First-principles data

Calculations on Ga on As's site next to O on As's site in zinc-blende GaAs (space group F-43m) (charge +1) with r²SCAN (remark: such values missed their lab check; the ground state's spin is unsure; one k-point can split like atoms by about 0.3 eV) yield an initial-state As 3d core-level shift ΔEB with respect to the perfect crystal for the atom at 3.2 Å from the defect centre of 0.50 eV, an initial-state As 3d ΔBE referenced to the defect-free host (1 atom, distance to defect center 3.3 Å, algebraic minimum over 2 nonequivalent sites at that distance) of 0.02 eV, an As 3d BE(defective) − BE(pristine), initial state only, single atom, higher-valued of 2 kinds of site at 3.3 Å from the defect centre of 0.11 eV, an initial-state As 3d core-level shift ΔEB with respect to the perfect crystal for the atom at 4.2 Å from the defect centre of 0.15 eV, an initial-state As 3d core-level shift ΔEB with respect to the perfect crystal for the atom at 4.6 Å from the defect centre of 0.32 eV and an initial-state As 3d ΔBE referenced to the defect-free host (1 atom, distance to defect center 5.0 Å, algebraic minimum over 2 nonequivalent sites at that distance) of 0.10 eV.
With r²SCAN, we obtain for S on As's site next to a vacancy of As in CuAu-I ordered InGaAs2 (space group P-4m2) (In and Ga in alternate (001) planes (the real alloy is mostly random), charge 0) (remark: such values missed their lab check; one k-point can split like atoms by about 0.3 eV) an initial-state As 3d core-level shift ΔEB with respect to the perfect crystal for the atom at 5.4 Å from the defect centre of 0.06 eV and an initial-state As 3d core-level shift ΔEB with respect to the perfect crystal for the atom at 5.7 Å from the defect centre of -0.02 eV.